Simulation summary

Q: What does DFT (r2SCAN) give for Pd3PtAu in P21/c, monoclinic?
A: The smallest platinum–platinum separation d_min is 2.72 Å, the smallest palladium–palladium separation d_min is 2.73 Å, the dNN(Pd–Pt) is 2.74 Å and the dNN(Pd–Au) is 2.78 Å.

Q: What does DFT (r2SCAN) give for KTl2Sc3F12 in R-3m?
A: The dNN(Sc–F) is 1.97 Å, the dNN(Tl–F) is 2.55 Å and the dNN(K–F) is 2.79 Å.

Task: estimate the DFT (r2SCAN) result for Ba2AgSi3 in Fddd, orthorhombic.
Answer: smallest silicon–silicon separation d_min 2.38 Å, dNN(Ag–Si) 2.59 Å and dNN(Ba–Si) 3.39 Å

Q: What does DFT (r2SCAN) give for Ba16Re6O37 in C2/m, monoclinic?
A: The dNN(Re–O) is 1.81 Å and the dNN(Ba–O) is 2.47 Å.

Task: estimate the DFT (r2SCAN) result for V3Ir2Pt in P4/mmm, tetragonal.
Answer: dNN(V–Ir) 2.65 Å and smallest platinum–platinum separation d_min 2.73 Å

Task: estimate the DFT (r2SCAN) result for Ca3Ni6Pd2Pt in R-3m, rhombohedral.
Answer: smallest nickel–nickel separation d_min 2.50 Å, dNN(Ni–Pd) 2.54 Å, dNN(Ni–Pt) 2.59 Å, dNN(Ca–Ni) 2.90 Å and dNN(Ca–Pd) 2.90 Å

Task: estimate the r²SCAN+U result for CoPO4 in Pca21, orthorhombic.
Answer: dNN(P–O) 1.53 Å and dNN(Co–O) 1.83 Å

Q: What does DFT (r2SCAN) give for La3AuC in P21/m, monoclinic?
A: The dNN(La–C) is 2.55 Å and the dNN(La–Au) is 3.11 Å.

Task: estimate the r²SCAN+U result for clinopyroxene CaMnGe2O6.
Answer: dNN(Ge–O) 1.71 Å, dNN(Mn–O) 2.12 Å and dNN(Ca–O) 2.34 Å

Task: estimate the DFT (r2SCAN) result for RuCu2Zn5 in I4/mmm, tetragonal.
Answer: dNN(Cu–Zn) 2.52 Å, dNN(Ru–Zn) 2.66 Å and smallest zinc–zinc separation d_min 2.66 Å

Task: estimate the DFT (r2SCAN) result for TaNb5C4 in C2/m.
Answer: dNN(Nb–C) 2.17 Å and dNN(Ta–C) 2.21 Å

Task: estimate the r²SCAN+rVV10 result for Cs2SrPbBr6 in P4/mmm, tetragonal.
Answer: dNN(Pb–Br) 2.95 Å, dNN(Sr–Br) 2.95 Å and dNN(Cs–Br) 4.15 Å

Q: What does DFT (r2SCAN) give for NiPdGaAl in F-43m?
A: The dNN(Ni–Al) is 2.58 Å, the dNN(Ni–Ga) is 2.58 Å and the dNN(Pd–Ga) is 2.58 Å.

Q: What does DFT (r2SCAN) give for K3Tl3RuO8 in C2/m, monoclinic?
A: The dNN(Ru–O) is 1.99 Å, the dNN(Tl–O) is 2.18 Å and the dNN(K–O) is 2.69 Å.

Q: What does DFT (r2SCAN) give for TaRhSn in F-43m, cubic?
A: The dNN(Rh–Sn) is 2.67 Å and the dNN(Ta–Rh) is 2.67 Å.

Q: What does DFT (r2SCAN) give for La2CuGe3 in Fmmm, orthorhombic?
A: The dNN(Cu–Ge) is 2.34 Å and the dNN(La–Ge) is 3.26 Å.